DFT results

According to PBEsol, monoclinic In2SiGeO7 in No. 8 has a lowest zone-center optical phonon frequency (negative if imaginary) of 104.1 cm^-1.
According to SevenNet-0 (machine-learned potential), rhombohedral PtMgO2 in No. 166 has a lowest zone-center optical phonon frequency (negative if imaginary) of -55.21 cm^-1.